DFT results

formula; symmetry; functional; remark; mixing energy relative to NaGaBr₄ and AgGaBr₄ in the Cmcm structure [meV atom⁻¹]
sodium silver gallium bromide (NaAgGa₂Br₈); Amm2; PBE0; doubtful: it includes the strain energy of another functional's geometry; 1.899